crystal	symmetry	case	method	remark	result
a-GaZnO (Ga:Zn = 2:1)	-	O atom (neighbours Ga at 1.93 Å (which has 4 O), Ga at 2.01 Å (4 O), Zn at 2.10 Å (4 O), Zn at 2.12 Å (4 O); 2.54 Å from the defect) at an O vacancy (charge +2; the missing O was bonded to 2 Ga and 1 Zn; nearest metals Ga at 2.0 Å, Ga at 2.4 Å, Zn at 2.9 Å, Ga at 3.0 Å and Zn at 3.7 Å)	r2SCAN	not checked against measurements; a learned potential made the glass; includes a lasting rearrangement of the glass; without the cell's charged background, about 0.2 eV higher per unit of positive charge; with the core hole its sign may differ	O 1s BE shift (initial state only) vs. mean O BE of the defect-free film 1.41 eV; initial-state ΔBE(O 1s) vs. the same atom without the defect 0.91 eV
AlH(N(CH3)2)2 adsorbed on Al/Cu-terminated θ-CuAl2(101)	-	-	rev-vdW-DF2	this method missed its lab check	E_ad (negative = bound) -2.34 eV; formation energy referenced to solid Al and gas-phase CH4, NH3 and H2 1.31 eV
wurtzite AlN	P63mc	Ca on Al's site next to S on N's site, in its lowest form at each charge	r2SCAN	not checked against measurements	(+/0) level relative to the valence band maximum 0.37 eV; pressure coefficient of the energy separation from the VBM up to the (+1/0) level 2 meV/GPa; linear pressure coefficient of E_CBM − ε(+1/0) 40 meV/GPa
NH2/NH-terminated β-Si3N4(0001) (6.0 and 6.0 nm⁻², respectively)	-	reaction N-Zr(NEtMe)3* + NH3 + NH3 → N-Zr(NH2)(NEtMe)2* + HNEtMe + NH3 (co-reactant's ligand exchange; following N-H* + Zr(NEtMe)4 → N-Zr(NEtMe)3* + HNEtMe; the grafted Zr is bonded to one NH and one NH2 of the surface), 1.50 nm² cell	RPBE//r2SCAN+rVV10	not checked against measurements	overall reaction energy ΔE (isolated reactants → isolated products) -0.75 eV; reaction energy from separated reactants to separated products at the most favorable site found -0.60 eV; energy of the adsorbed products relative to the separated reactants, prior to desorption 0.52 eV; desorption energy of the two gas-phase products -1.27 eV
a-InGaO (In:Ga = 1:1)	-	O atom (bonded to 1 In and 2 Ga; 3.60 Å from the defect) at interstitial H (charge -1; as H on metal; nearest metals In at 1.8 Å, Ga at 2.9 Å, Ga at 3.0 Å, Ga at 3.2 Å and Ga at 3.3 Å)	HSE06 on r2SCAN geometries	such values missed their lab check; a learned potential made the glass; usually not the lowest form at this charge	oxygen-17 quadrupolar coupling C_Q 5.77 MHz
plasma-free ALD of Cu metal on Cu(111) with [CuI]3 and SiH(CH3)3	-	doses: 10 Pa for 2 s then 100 Pa for 10 s, with 5 s purges	a mean-field microkinetic model on optB88-vdW//rev-vdW-DF2 (worse than guessing on published processes)	this model missed its lab check; growth may be false or begin too cold, as the functionals may put it too far downhill; self-limited growth	net per-cycle Cu growth at 100 °C 0.50 atoms/nm²; net per-cycle Cu growth at 200 °C 2.0 atoms/nm²; net per-cycle Cu growth at 300 °C 5.9 atoms/nm²
gas-phase dissociative ionization e⁻ + ScH(NMe2)2 → Sc(NMe2)2⁺ + H + 2 e⁻	-	-	ωB97M-V//ωB97X-D3(BJ)	not checked against measurements	minimum energy thermochemically required for the reaction at 0 K 8.54 eV
CH3OH* → CH3O* + H* on Mo(321) already carrying 6.3 × 10¹⁴ I adatoms/cm²	-	1.11 nm² cell	RPBE//rev-vdW-DF2	the layer rearranges into a higher form than its reference, and a lower one may exist	transition-state energy relative to the adsorbed reactant 0.82 eV; E_a,rev (from separately adsorbed products) 1.81 eV; ΔE_a,app (covered − clean), with gas-phase reference states 0.85 eV
BN	F-43m	Mg on B's site next to Si on B's site, charge +1, spin 1/2, about Cs symmetry, nucleus: Si with 4 N at 1.65 to 1.69 Å, part of the defect, 4.29 Å from the atom with the most spin	PBEsol on HSE06 geometries	-	atomic spin population (Voronoi partitioning) 0.001 electrons
amorphous phase of In-Ga-Zn-O with 1:3:6 cation stoichiometry	-	O atom (bonded to 1 Ga and 2 Zn; 2.46 Å from the defect) at interstitial H (charge -1; as H on metal; nearest metals Zn at 1.6 Å, Zn at 1.8 Å, Ga at 2.5 Å, Zn at 3.1 Å and In at 3.2 Å)	r2SCAN	not checked against measurements; a learned potential made the glass; usually not the lowest form at this charge; without the cell's charged background, about 0.2 eV higher per unit of positive charge; with the core hole its sign may differ	O 1s BE shift (initial state only) vs. mean O BE of the defect-free film 0.15 eV; initial-state ΔBE(O 1s) vs. the same atom without the defect 0.17 eV
OH-terminated GaN(0001) with H2O replacing OH on one in four of the top Ga atoms	-	Si atom (in Cl5Si2; bonded to 2 Cl and Si, and to O of the surface) of the adsorbed product of the step O-H* + Si2Cl6 → O-Si(SiCl3)Cl2* + HCl (SiCl3 = trichlorosilyl), coverage 0.95 per nm²	PBEsol ΔSCF on r2SCAN+rVV10 geometries	not checked against measurements; the slab has an unscreened polarization field; the surface is metastable, as it has a lower form; the product may have lower forms	Si 2p3/2 BE shift (reference: Si attached to Si and 3 Cl in Si2Cl6 vapor) -2.05 eV
shorted capacitor of wurtzite Al0.67Sc0.33N (0001) on Al(111) and under Ru(0001)	-	8 cation planes thick, ordered alloy with zigzag chains of the rarer cation, fcc Al and hcp Ru strained to fit the film, abrupt single-domain model, polarized away from the top interface	PBEsol on r2SCAN+rVV10 geometries	the same calculation in HSE06 missed its lab check	electron injection barrier at the electrode from which the polarization points away 1.05 eV; E_C − E_F at the interface that the polarisation points towards 0.76 eV; p-type Schottky barrier with polarisation pointing away from the interface 1.67 eV; hole Schottky barrier height with polarization pointing toward the interface 1.96 eV
defect complex of an oxygen vacancy and an added hydrogen atom near the a-Al2O3/a-InGaZnO4 heterointerface	-	1.2 Å into the amorphous Al2O3 from interface 1	HSE06	one site in one model; the defect moves or rebonds away from this site; a lower structure may be missing; the passivant doesn't stay bonded at the defect; includes a wider rearrangement of the stack; its depth differs with its charge; not checked against measurements	passivation reaction energy referenced to H2 molecules, with the Fermi level at mid-gap of amorphous InGaZnO4 (negative = exothermic) -1.78 eV
H-terminated Si0.5Ge0.5(100)-(2×1) with one H per dimer atom	-	etch step (*Ge)2(*SiH)Ge• + SF6(g) → (*Ge)2(*SiH)GeF + SF5(g) (the dangling bond taking F from SF6), 1.22 nm² cell	RPBE//r2SCAN+rVV10	r2SCAN+rVV10 missed its lab check on barriers; one random arrangement of the alloy; semilocal DFT tends to lower or remove radicals' barriers	reaction barrier measured from the adsorbed initial state 0.03 eV; relative TS energy (separated reactants = 0) 0.19 eV; backward barrier from the surface-bound products 0.91 eV; overall activation energy (maximum energy rise from any state to any later state, desorption included) 0.19 eV
transition state 3 in the aqueous-phase W–O scission of the WO3 model cluster WO2(OH)-OWO2OH by HF	-	3 further explicit waters, etchant at 1 mol/L, a path on which the metal first binds the new group; at this point: W-O breaks	ωB97M-V/SMD//B3LYP-D4	-	central W atomic charge (IAO) 2.14 e; IAO partial charge of the leaving oxygen atom -0.82 e
gaseous OsMe3	-	name: trimethylosmium	binary-encounter-Bethe (BEB) theory on G0W0 levels//ωB97X-D3(BJ)	not checked against measurements	σ_max (total electron-impact ionization) 18.8 Å²; electron energy at the peak of the ionisation cross section 66 eV
InAs	F-43m	in shear on (111) along [-1-12], other stresses relaxed	HSE06 on r2SCAN geometries	the same calculation in r2SCAN missed its lab check	ideal shear strength (estimated at the r2SCAN peak strain) 7.17 GPa
Mn_Ni substitutional defect at the Σ11 (113) symmetric [1-10]-tilt grain boundary in fluorite NiSi2	-	one solute atom per 0.72 nm²	PBEsol	not checked against measurements; the cut leaves faces that lie above the crystal's plain ones	ΔW_sep per solute atom (Rice-Wang), as-cleaved solute site, negative for embrittlement 1.17 eV
the reaction Co(iPr-dad)2* → Co(CH3CH(CH3)NCHCNCH(CH3)CH3)(iPr-dad)* + H* on Co/Si-terminated CoSi(100) precovered with 5.1 Cl per nm²	-	1.56 nm² cell, iPr-dad: 1,4-diisopropyl-1,4-diazabutadiene	r2SCAN+rVV10//rev-vdW-DF2	the same calculation in rev-vdW-DF2 missed its lab check on clean surfaces' barriers; the energy of spin polarization is rev-vdW-DF2's; the barrier may be far too high, as the path may not begin at the reactant's lowest pose; the slab's lower magnetic state isn't used	transition-state energy relative to the adsorbed reactant 0.72 eV
4H-SiC	P63mc	P on Si's site next to S on C's site, 4H polytype, charge +1, on the Si site with 4 C at 1.88 to 1.89 Å and the C site with 4 Si at 1.88 to 1.90 Å	r2SCAN	such values missed their lab check	initial-state chemical shift of the C 1s binding energy with respect to the defect-free host, averaged over 3 atoms located 2.1 Å from the center of the defect 0.96 eV; initial-state chemical shift of the Si 2p binding energy with respect to the defect-free host, averaged over 3 atoms located 2.9 Å from the center of the defect 0.86 eV; initial-state chemical shift of the C 1s binding energy with respect to the defect-free host, averaged over 4 atoms located 3.4 Å from the center of the defect 0.56 eV; initial-state chemical shift of the Si 2p binding energy with respect to the defect-free host, averaged over 3 atoms located 3.5 Å from the center of the defect 0.29 eV; initial-state chemical shift of the C 1s binding energy with respect to the defect-free host, averaged over 3 atoms located 4.1 Å from the center of the defect 0.15 eV
amorphous In-Zn oxide (In:Zn = 1:1)	-	12 O atoms (those within 4 Å of the defect) at an O vacancy holding one H (charge +1; as H on metal; the missing O was bonded to 2 In and 2 Zn; nearest metals Zn at 1.9 Å, In at 2.1 Å, In at 2.2 Å, Zn at 2.3 Å and Zn at 3.0 Å)	r2SCAN	not checked against measurements; a learned potential made the glass; without the cell's charged background, about 0.2 eV higher per unit of positive charge	mean O 1s ΔBE (initial state, same atoms, defective minus defect-free) 0.11 eV
one adsorbed Fe atom on an Ru(0001) substrate	-	-	r2SCAN+rVV10	this method missed its lab check on barriers	lowest hopping diffusion barrier 0.248 eV
Al2O3 (amorphous, 7.2 surface OH per nm²)	-	O atom (bonded to C and Hf, and to Al of the surface) of intact adsorbed Hf(OtBu)4, coverage 0.45 per nm²	HSE06 ΔSCF on r2SCAN+rVV10 geometries	not checked against measurements; one small patch, and a learned potential made the glass; the surface is metastable, as it has a lower form; partly dissociated, with a bond stretched by over 18%; a bond of the surface opens	core-level O 1s binding-energy shift (relative to O bonded to C and Hf in gaseous Hf(OtBu)4) 0.12 eV
monoclinic zirconium oxide	P2_1/c	N on the O site adjacent to Al on the Zr site, charge +1, spin 1/2, on the O site with 3 Zr at a mean 2.09 Å, about C1 symmetry, nucleus: O with 1 N at 1.39 Å and 3 Zr at 2.16 to 2.37 Å, 1.39 Å from the atom with the most spin	r2SCAN on HSE06 geometries	this charge is never the stable one; in a test radical the isotropic part was over 25% off the all-electron value	a_iso(¹⁷O) -24.1 MHz; electron–nuclear dipolar coupling constant T for ¹⁷O (A∥ = A_iso + 2T) -24.1 MHz
wolfram	Im-3m	ordered alloy with Cd on 1 of 16 W sites, neutral W15Cd cell of symmetry Pm-3m	r2SCAN	-	average lattice parameter a referred to the host unit cell 3.179 Å
Si3H8 adsorbate on the Si-terminated (011) surface of PtSi (axis setting b < a < c) precovered with 6.3 Cl atoms per nm²	-	1.58 nm² cell	rev-vdW-DF2	-	longest Si-H bond length in the adsorbate 1.50 Å; adsorbate Si–Si bond length 2.35 Å
ZB gallium monoarsenide	-	Mn interstitial, charge +2, 5 unpaired electrons	HSE06	-	isotropic on-site force constant of Mn 6.8 eV/Å²
a bilayer of GaSe-type Ga2SSe (S-Ga-Ga-Se from the bottom) on SnS2 in AbC BaaB stacking	-	sites lettered from the bottom, anions in capitals, strained to a common lattice	optB86b-vdW	not checked against measurements	electrostatic potential difference (vacuum above minus vacuum below) 272.8 mV; rigid-layer shear mode frequency 16.8 cm⁻¹; rigid-layer breathing mode frequency 29.2 cm⁻¹
low-density amorphous InGaZnO4 (5.53 g/cm³)	-	In atom (bonded to 5 O and 1 H; to 5 O without the defect; 2.11 Å from the defect) at an O vacancy holding two H (charge 0; as two H on metals; the missing O was bonded to 3 In and 1 Ga; nearest metals Ga at 1.9 Å, In at 2.3 Å, In at 2.4 Å, In at 2.8 Å and Zn at 3.3 Å)	LAK on r2SCAN geometries	such values missed their lab check, which had only other elements; a learned potential made the glass; includes a lasting rearrangement of the glass	¹¹⁵In NMR quadrupolar coupling parameter C_Q 271 MHz
Si(110) covered with hydrogen except at the reacting site	-	band of the Si-H stretch of SiH bonded to three Si (4 modes per cell) beside the reacting site before the step SnCl4(g) → SnCl3* + Cl* (at two bonded surface atoms (bare Si and bare Si)), 1.3 nm² cell	PBEsol	-	mean length of the bonds involved in the stretch 1.509 Å
perovskite BaTiO3 with 1 Ba replaced by Na and 1 Ti by Ta in a supercell of 8 formula units	-	one quasi-random cell, stress-free	HSE06 on r2SCAN+rVV10 geometries	not checked against measurements	energy of formation from the perovskites, 0.875 BaTiO3 + 0.125 NaTaO3 39.7 meV per formula unit
a bilayer of PtSSe (Se-Pt-S from the bottom) on HfS2 in AbC AbC stacking	-	sites lettered from the bottom, anions in capitals, strained to a common lattice	rev-vdW-DF2	not checked against measurements	calculated band gap 0.5 eV